First-principles data

We ran r²SCAN-D4//ωB97X-D3(BJ) on gaseous CH3CHF (name: 1-fluoroethyl radical) and found that its adiabatic IP is 7.96 eV.
We ran r²SCAN-D4//ωB97X-D3(BJ) on gaseous ZrF2Cl2 (name: dichlorodifluorozirconium) (remark: not checked against measurements) and found that its adiabatic IP is 11.20 eV, its VEA is 0.26 eV, its adiabatic electron affinity EA_ad is 1.12 eV and its negative-ion vertical detachment energy is 2.05 eV.
When gaseous Mo(CO)4(SMe2) (name: tetracarbonyl(dimethyl sulfide)molybdenum) is calculated with ωB97M-V//ωB97X-D3(BJ) (remark: not checked against measurements; far from the other functionals), the adiabatic IP is 7.00 eV.
When gaseous CF3CHCF is calculated with ωB97M-V//ωB97X-D3(BJ) (remark: not checked against measurements), the IE_ad (rearranged cation structure) is 6.84 eV.
When gaseous SF4Cl (name: chlorotetrafluorosulfur) is calculated with ωB97M-V//ωB97X-D3(BJ), the adiabatic IP is 9.29 eV and the adiabatic electron affinity EA_ad is 4.38 eV.
When gaseous RhOI (name: iodooxorhodium) is calculated with ωB97M-V//ωB97X-D3(BJ) (remark: not checked against measurements; a ground state's spin is unsure), the adiabatic IP is 9.14 eV.
When gaseous GeOCl2 (name: dichlorooxogermanium) is calculated with ωB97M-V//ωB97X-D3(BJ) (remark: not checked against measurements), the adiabatic IP is 10.30 eV, the VEA is 1.03 eV, the adiabatic electron affinity EA_ad is 2.60 eV and the negative-ion vertical detachment energy is 3.81 eV.
When gaseous FeF2(CO)2 (name: dicarbonyldifluoroiron) is calculated with r²SCAN-D4//ωB97X-D3(BJ) (remark: not checked against measurements; a ground state's spin is unsure), the adiabatic IP is 9.01 eV, the adiabatic electron affinity EA_ad is 2.51 eV and the negative-ion vertical detachment energy is 2.88 eV.
We ran CCSD(T)//ωB97X-D3(BJ) on gaseous GeClBr (name: bromochlorogermylene) (remark: not checked against measurements) and found that its adiabatic IP is 9.89 eV, its VEA is 1.30 eV, its adiabatic electron affinity EA_ad is 1.54 eV and its negative-ion vertical detachment energy is 1.75 eV.
We ran CCSD(T)//ωB97X-D3(BJ) on gaseous SiBrI2 (name: bromodiiodosilyl radical) and found that its adiabatic IP is 7.31 eV.
We ran ωB97M-V//ωB97X-D3(BJ) on gaseous Pd (name: palladium atom) (remark: not checked against measurements) and found that its adiabatic IP is 8.28 eV.
We ran B2GP-PLYP-D3(BJ)//ωB97X-D3(BJ) on gaseous hfac (name: the neutral radical of the hexafluoroacetylacetonato ligand) (remark: not checked against measurements; the ion is at best metastable) and found that its IE_ad (rearranged cation structure) is 9.96 eV.